DFT results

SrSbAsO6 in P312 by DFT-PBEsol => bulk modulus 107 GPa
Fe-Pt-Pd compound Fe2PtPd in P4/mmm by SevenNet-l3i5 (machine-learned potential) => bulk modulus 179 GPa
KNaS in P4/nmm by DFT-PBEsol => bulk modulus 24 GPa
W4S6TeSe in Cm by PET-MAD-S 1.6+D3(BJ) (machine-learned potential) => bulk modulus 54 GPa
ordered Zn2Sn0.5Si0.5O4 in I-4 by rigid-ion Morse (force field) => bulk modulus 121 GPa
Ba2Cd3Ge (barium cadmium germanide) in R-3m by DFT-PBEsol => bulk modulus 42 GPa
Y-Ir compound YIr in P63/mmc by DFT-PBEsol => bulk modulus 118 GPa
Cu2CdSiS2TeSe in P1 by MACE-MPA-0 (machine-learned potential) => bulk modulus 57 GPa
half-Heusler VRuSb in F-43m by DFT-PBEsol => bulk modulus 179 GPa
Ru2Al2Ge (ruthenium aluminum germanide) in P-3m1 by DFT-HSE06 => bulk modulus 182 GPa
ScAgS2 (scandium silver sulfide) in P3m1 by PET-MAD-S 1.6 (machine-learned potential) => bulk modulus 71 GPa
Rh4IrPtCu6 in Cm by PET-OMAD-S (machine-learned potential) => bulk modulus 217 GPa
Hf3ZrNi2Ga6 in R3m by DFT-PBEsol => bulk modulus 145 GPa
ordered InP0.75As0.25 in P3m1 by PET-OMat-S (machine-learned potential) => bulk modulus 54 GPa
ordered In0.25Ga0.75P0.25Sb0.75 in Cm by MACE-MPA-0 (machine-learned potential) => bulk modulus 40 GPa
W-Ru-Ag compound WRuAg2 in Amm2 by DFT-PBEsol => bulk modulus 151 GPa
ordered ZnSe0.4Te0.6 in R3m by PET-OMAD-S+D3(BJ) (machine-learned potential) => bulk modulus 59 GPa
ZrSnPtS6 in P3m1 by HSE06+D3(BJ) => bulk modulus 51 GPa
Mn-Co-Ni compound MnCo2Ni2 in C2/m by MEAM (force field) => bulk modulus 183 GPa
MgCdZnO3 (magnesium cadmium zinc oxide) in P3m1 by MACE-MPA-0 (machine-learned potential) => bulk modulus 103 GPa
Mg-Pd-Ag compound Mg2PdAg in P4/mmm by DFT-r2SCAN => bulk modulus 84 GPa
Sr2CoAuO (strontium cobalt gold oxide) in P4/mmm by DFT-PBEsol => bulk modulus 71 GPa
Li2ZnGeS4 in I-42m by DFT-PBEsol => bulk modulus 49 GPa
MnCoF6 in R-3 by PET-OMat-S (machine-learned potential) (remark: not the ground state) => bulk modulus 30 GPa
AgRhS2 (silver rhodium sulfide) in R3m by SOGGA => bulk modulus 112 GPa
Sc2CF2 in R-3m by PET-MAD-S 1.6+D3(BJ) (machine-learned potential) => bulk modulus 67 GPa
BaSrPH in P63mc by DFT-PBEsol => bulk modulus 34 GPa
Sc3Tl2InTe6 (scandium thallium indium telluride) in C2/m by DFT-PBEsol => bulk modulus 38 GPa
AlPS2Se2 in P1 by DFT-PBEsol => bulk modulus 23 GPa
Ti2Zn2C in R-3m by MACE-MPA-0 (machine-learned potential) => bulk modulus 106 GPa
NaPS2 in Cc by DFT-PBEsol => bulk modulus 19 GPa
ordered In0.25Ga0.25Al0.5P0.5Sb0.5 in Pm by HISS+SOC => bulk modulus 70 GPa